Computed values

formula	symmetry	case	theory	remark	result
In$_3$GaAs$_4$	#215	uniaxially strained by +1.6% along [111]	vdW-DF-cx	-	strain energy E$_s$ 1.847 meV atom⁻¹; longitudinal stress in uniaxial tension (+) or compression (−) 1.377 GPa
HfTaB$_2$	#123	using the HfTaC$_2$ cell parameters	WC	-	calculated electronic band gap 0.00 eV
In$_4$AsSb$_3$	#160	-	DFT-LDA	-	atomic volume 32.2 Å³/atom
SiGeC$_2$	#187	biaxially strained by -2.25% in the (10-10) plane, cell otherwise fixed	HSE06 hybrid DFT	-	calculated electronic band gap 2.01 eV
GeSn$_5$O$_6$	#8	-	DFT (PBE)	-	avg. NN distance at the Ge site (4 neighbors) 2.109 angstrom
TaCrC$_2$	#123	-	WC	-	net magnetization 0.52 μ_B/atom
TiMoTe$_4$	-	nanosheet, uniaxial Δa/a$_0$ = +2%, with a the shortest lattice vector	rev-vdW-DF2	doubtful	work function φ 5.10 eV
Se$_3$Cl$_2$	#14	uniaxially strained by -1.2% along [100]	HSE06@PBE	-	calculated E$_g$^dir 2.394 eV
In2Ga2P3Sb	Amm2	-	DFT-LDA	-	atomic volume 24.2 Å³/atom
InAlMgO$_4$	#160	-	DFT-LDA	-	atomic volume 11.0 Å³/atom
WNb$_2$SnS$_8$	#12	using the WTi$_2$SnS$_8$ cell parameters	DFT (PBE)	-	average nearest-neighbor distance 2.460 angstrom; avg. NN distance at the Nb site (6 neighbors) 2.480 angstrom
CuAlCr4S8	F-43m	-1% uniaxial strain along [111]	DFT (PBE)	-	net magnetization 0.86 μ_B/atom